- reaction (CH3)3CNH2* → (CH3)3CNH* + H* on Mo(110) with 1.1 toluene per nm² preadsorbed, supercell area of 1.75 nm²: harmonic transition-state theory on RPBE//rev-vdW-DF2 (remark: may be too fast, as any rise to the separated fragments isn't counted) log10(k1/s⁻¹), forward step, T = 200 °C 5.1, log10(k1/s⁻¹), forward step, T = 300 °C 6.5, log10(k1/s⁻¹), forward step, T = 400 °C 7.4
- reaction AlH(EtCp)* → Al(EtCp)* + H* on Al-terminated NiAl(100): harmonic transition-state theory on optB88-vdW//rev-vdW-DF2 (remark: the same calculation in rev-vdW-DF2 missed its lab check on barriers; an adsorbate's ring lies on the surface, and has nearly left its metal) log10(k1/s⁻¹), forward step, T = 200 °C 6.8, log10(k1/s⁻¹), forward step, T = 300 °C 8.0, log10(k1/s⁻¹), forward step, T = 400 °C 8.8, lg(k_rev/s⁻¹) at 300 °C, site-normalised, unit coverages 7.6
- reaction Al(CH3CH(CH2)CH3)2(MeCp)* → Al(CH3CH(CH2)CH3)2* + (MeCp)* on Al-terminated D023-ZrAl3(110): harmonic transition-state theory on optB88-vdW//rev-vdW-DF2 (remark: the same calculation in rev-vdW-DF2 missed its lab check on barriers) log10(k1/s⁻¹), forward step, T = 200 °C 12.3, log10(k1/s⁻¹), forward step, T = 300 °C 12.6, log10(k1/s⁻¹), forward step, T = 400 °C 12.8, lg(k_rev/s⁻¹) at 300 °C, site-normalised, unit coverages 5.5, common logarithm of the reaction probability per molecule striking the surface from the gas at 300 °C 0.0
- ligand dissociation step Al(C2H5)2(acac)(ad) → Al(C2H5)2(ad) + acac(ad) on the Al/Ru-terminated (110) face of RuAl, acac: acetylacetonate: harmonic transition-state theory on r2SCAN+rVV10//rev-vdW-DF2 (remark: the same calculation in rev-vdW-DF2 missed its lab check on barriers; the slab's lower magnetic state isn't used) log10(k1/s⁻¹), forward step, T = 200 °C 6.9, log10(k1/s⁻¹), forward step, T = 300 °C 8.1, log10(k1/s⁻¹), forward step, T = 400 °C 8.9, lg(k_rev/s⁻¹) at 300 °C, site-normalised, unit coverages 11.8, common logarithm of the reaction probability per molecule striking the surface from the gas at 300 °C 0.0
- reaction Ir(CH2CHCHCH2)(Cp)* → Ir(Cp)* + CH2CHCHCH2* on Ir(111) precovered with 1.9 (Cp) per nm², supercell area of 1.61 nm²: harmonic transition-state theory on r2SCAN+rVV10//rev-vdW-DF2 (remark: the same calculation in rev-vdW-DF2 missed its lab check on clean surfaces' barriers; the layer has a lower arrangement that the search missed; DFT didn't follow the whole path; may be too fast, as any rise to the separated fragments isn't counted) log10(k1/s⁻¹), forward step, T = 200 °C 0.1, log10(k1/s⁻¹), forward step, T = 300 °C 2.5, log10(k1/s⁻¹), forward step, T = 400 °C 4.2, base-10 logarithm of the reaction probability per incident gas molecule at 300 °C, if not blocked by the layer -5.8
- dissociation of adsorbed SiHF into adsorbed SiF and H on the Co/Si-terminated CoSi2(110) surface: harmonic transition-state theory on RPBE//rev-vdW-DF2 log10(k1/s⁻¹), forward step, T = 200 °C 11.5, log10(k1/s⁻¹), forward step, T = 300 °C 11.7, log10(k1/s⁻¹), forward step, T = 400 °C 11.8, lg(k_rev/s⁻¹) at 300 °C, site-normalised, unit coverages 7.4
- splitting of surface-bound HI into hydrogen and iodine adatoms on the (0001) face of ruthenium already carrying 6.9 CH3 per square nanometer, supercell area of 1.02 nm²: harmonic transition-state theory on r2SCAN+rVV10//rev-vdW-DF2 (remark: the same calculation in rev-vdW-DF2 missed its lab check on clean surfaces' barriers; the saddle has no imaginary mode on a rigid slab; the saddle is mainly another motion than the bond's breaking) log10(k1/s⁻¹), forward step, T = 200 °C 9.1, log10(k1/s⁻¹), forward step, T = 300 °C 9.5, log10(k1/s⁻¹), forward step, T = 400 °C 9.8, lg(k_rev/s⁻¹) at 300 °C, site-normalised, unit coverages -9.2
- decomposition of surface-bound RhCl(CO)2 to surface-bound Rh(CO)2 and Cl on Rh(211) with 10.3 coadsorbed B atoms per nm², supercell area of 1.07 nm²: harmonic transition-state theory on r2SCAN+rVV10//rev-vdW-DF2 (remark: the same calculation in rev-vdW-DF2 missed its lab check on clean surfaces' barriers; it may split as it lands; the slab's lower magnetic state isn't used; may be too fast, as any rise to the separated fragments isn't counted) log10(k1/s⁻¹), forward step, T = 200 °C 9.8, log10(k1/s⁻¹), forward step, T = 300 °C 10.3, log10(k1/s⁻¹), forward step, T = 400 °C 10.6
- reaction Hf(MeCp)2(NH2)* → Hf(MeCp)(NH2)* + (MeCp)* on Hf/N-terminated HfN(100): harmonic transition-state theory on RPBE//rev-vdW-DF2 (remark: only an estimate, as no saddle converged) log10(k1/s⁻¹), forward step, T = 200 °C 12.9, log10(k1/s⁻¹), forward step, T = 300 °C 13.0, log10(k1/s⁻¹), forward step, T = 400 °C 13.1, lg(k_rev/s⁻¹) at 300 °C, site-normalised, unit coverages 3.9
- reaction HCl* → Cl* + H* on Si-terminated NiSi2(111) precovered with 9.5 Cl per nm², supercell area of 1.15 nm²: harmonic transition-state theory on rev-vdW-DF2 (remark: this method missed its lab check on clean surfaces' barriers; the surface itself rearranges; the layer rearranges into a higher form than its reference, and a lower one may exist) log10(k1/s⁻¹), forward step, T = 200 °C -0.9, log10(k1/s⁻¹), forward step, T = 300 °C 1.2, log10(k1/s⁻¹), forward step, T = 400 °C 2.7, lg(k_rev/s⁻¹) at 300 °C, site-normalised, unit coverages 2.6, base-10 logarithm of the reaction probability per incident gas molecule at 300 °C, if not blocked by the layer -11.3
- reaction AlH(N(CH3)2)* → Al(N(CH3)2)* + H* on Al/Cu-terminated θ-CuAl2(101): harmonic transition-state theory on r2SCAN+rVV10//rev-vdW-DF2 (remark: the same calculation in rev-vdW-DF2 missed its lab check on barriers) log10(k1/s⁻¹), forward step, T = 200 °C 7.1, log10(k1/s⁻¹), forward step, T = 300 °C 8.2, log10(k1/s⁻¹), forward step, T = 400 °C 8.9, lg(k_rev/s⁻¹) at 300 °C, site-normalised, unit coverages 6.2
- SiH2I2* scission to SiH2I* + I* over Ni-terminated δ-phase Ni2Si (100) (lattice axes b < a < c) carrying 2.9 preadsorbed CH2CHCH2 per nm², supercell area of 1.05 nm²: harmonic transition-state theory on r2SCAN+rVV10//rev-vdW-DF2 (remark: the same calculation in rev-vdW-DF2 missed its lab check on clean surfaces' barriers; the layer rearranges into a higher form than its reference, and a lower one may exist; it may split as it lands; the barrier may be too high, as the path starts above the reactants' lowest state; the saddle has no imaginary mode on a rigid slab; the barrier may be too low, as DFT didn't follow the whole path) log10(k1/s⁻¹), forward step, T = 200 °C 3.0, log10(k1/s⁻¹), forward step, T = 300 °C 4.6, log10(k1/s⁻¹), forward step, T = 400 °C 5.7
- AlCl3* dissociation to AlCl2* and Cl* on the Al/Co-terminated CoAl(110) surface at a preadsorbed CO coverage of 6.6 nm⁻², supercell area of 0.91 nm²: harmonic transition-state theory on r2SCAN+rVV10//rev-vdW-DF2 (remark: the same calculation in rev-vdW-DF2 missed its lab check on clean surfaces' barriers; the layer rearranges into a higher form than its reference, and a lower one may exist; the saddle has no imaginary mode on a rigid slab; the slab's lower magnetic state isn't used; may be too fast, as any rise to the separated fragments isn't counted) log10(k1/s⁻¹), forward step, T = 200 °C -0.6, log10(k1/s⁻¹), forward step, T = 300 °C 1.7, log10(k1/s⁻¹), forward step, T = 400 °C 3.3
- reaction Si3H8* → SiH3SiHSiH3* + H* on Si-terminated Mo3Si(110) precovered with 3.7 PF3 per nm², supercell area of 1.35 nm²: harmonic transition-state theory on RPBE//rev-vdW-DF2 (remark: the layer rearranges into a higher form than its reference, and a lower one may exist; the barrier may be too high, as the path starts above the reactants' lowest state; the reactant is unbound in this method, so this means little) log10(k1/s⁻¹), forward step, T = 200 °C 4.0, log10(k1/s⁻¹), forward step, T = 300 °C 5.6, log10(k1/s⁻¹), forward step, T = 400 °C 6.8
- Mo(NH3)Cl5* → Mo(NH2)Cl5* + H* on the Mo/N-terminated β-Mo2N(001) surface: harmonic transition-state theory on RPBE//rev-vdW-DF2 (remark: the path may rise further; only an estimate, as no saddle converged) log10(k1/s⁻¹), forward step, T = 200 °C 3.6, log10(k1/s⁻¹), forward step, T = 300 °C 5.1, log10(k1/s⁻¹), forward step, T = 400 °C 6.2, lg(k_rev/s⁻¹) at 300 °C, site-normalised, unit coverages 5.7
- the reaction TaBr5* + Si* → TaBr4* + SiBr* on Si-terminated TaSi2(10-12) precovered with 11.8 Si per nm², 1.53 nm² cell: harmonic transition-state theory on rev-vdW-DF2 (remark: this method missed its lab check on clean surfaces' barriers; the surface itself rearranges; may be too fast, as any rise to the separated fragments isn't counted) log10 k_fwd (s⁻¹ per site, unit coverages) at 200 °C 5.8, log10 k_fwd (s⁻¹ per site, unit coverages) at 300 °C 7.1, log10 k_fwd (s⁻¹ per site, unit coverages) at 400 °C 8.0